InAl4Sb4As in R3m, #160; PET-OMat-S (machine-learned potential); volume 30 Å³/atom
NiAl4Ga in P4/mmm, #123, lattice fixed to that of NiAl4Si; TM; density of states within about 0.2 eV of the Fermi level 0.237 states/eV per atom
Sr2AuCoSi2 in P-4m2; AM05 (remark: not the ground state); density of states within about 0.2 eV of the Fermi level 0.740 states/eV per atom; spin polarisation near the Fermi level -20.80 %; largest spin moment on one atom 0.965 μB
In3Al2As5 in R3m, at 2 GPa; r²SCANh; theoretical band gap 1.3 eV
TaNb2Mo5 in I4/mmm, #139, -1% biaxial strain parallel to (001); rev-vdW-DF2; density of states within about 0.2 eV of the Fermi level 0.542 states/eV per atom; energy relative to the unstrained cell 4.596 meV/atom; mean in-plane stress, positive in tension -4.588 GPa
In4GaAl3P8 in P-4m2, #115; BLYP; formation energy -0.5 eV/atom
ordered W0.625Mo0.375 in Pm, #6; EAM (force field); bulk modulus 277 GPa
Ti2YS in R3m, #160; DFT-r2SCAN; density 4.403 g/cm³; mean distance to the nearest neighbour 2.595 Å; lattice constant a 3.470 Å; lattice constant c 23.51 Å; mean distance from the Y site to its 13 nearest neighbours 3.433 Å
B1 lanthanum nitride; RPA@r²SCAN; formation energy -1.4 eV/atom; vs measured: formation enthalpy = -72 kcal/mol (298 K)
K2GeSeTe in P2_1/m, #11; DFT-PBEsol; volume 35 Å³/atom
Fr4K2IBr5 in Cm; r²SCAN+D3(BJ); volume 47 Å³/atom
Rh2CuSn in P4/mmm; PET-OMat-S (machine-learned potential); bulk modulus 170 GPa
LaScNi2 in Amm2; DFT-HSE06; formation energy -0.4 eV/atom
AlPOS3 in P1, #1; PBEsol on HSE06 bands + spin-orbit coupling; electron mobility at 300 K (mean over directions) 14.95 cm²/(V s)
CaAuCd3 in I4mm; PET-OMat-S (machine-learned potential); shear modulus (Hill average) 9.03 GPa; Young's modulus (Hill average) 25.40 GPa; elastic constant C11 43.96 GPa; elastic constant C12 43.32 GPa; elastic constant C13 39.39 GPa; elastic constant C33 97.54 GPa
FeCu2In4 in I4/mmm, #139; DFT-PBEsol (remark: not the ground state); density of states within about 0.2 eV of the Fermi level 0.645 states/eV per atom; spin polarisation near the Fermi level -60.01 %; shear modulus (Hill average) 37.26 GPa; Young's modulus (Hill average) 98.69 GPa; elastic constant C11 156.1 GPa; elastic constant C12 37.62 GPa
LiIn2AlCl6 in Fm-3m, #225; DFT-PBEsol; elastic constant C44 16.42 GPa; Poisson's ratio (Hill average) 0.283; longitudinal speed of sound in a polycrystal 3.831 km/s; transverse speed of sound in a polycrystal 2.106 km/s; elastic Debye temperature 247.9 K
La2GaTe in Cmcm, #63; PET-MAD-S 1.6 (machine-learned potential); lowest optical phonon at the zone centre (negative if imaginary) 29.93 cm⁻¹
LaRuCoB2 in I-4m2, #119; vdW-DF; volume 15 Å³/atom
AuGa5 in P-62m, #189; DFT (LDA); volume 17 Å³/atom
Nb10CoRh in C2/m, -1.5% biaxial strain in the (100) plane; DFT-r2SCAN; density of states within about 0.4 eV of the Fermi level 0.871 states/eV per atom; energy relative to the unstrained cell 6.591 meV/atom; mean in-plane stress, positive in tension -4.059 GPa
H3SBr in R3m, #160; BEEF-vdW (remark: doubtful: it relaxed to a cell whose proportions differ from the given one's by over 8%); lowest optical phonon at the zone centre (negative if imaginary) 95.66 cm⁻¹
Ca2VAsO7 in Cm, #8, under uniaxial strain of +1% in the [100] direction; PET-MAD-S 1.6 (machine-learned potential); volume 15 Å³/atom
BiAuTe2 in R-3m, #166; evGW@r²SCAN; theoretical smallest direct gap 1.590 eV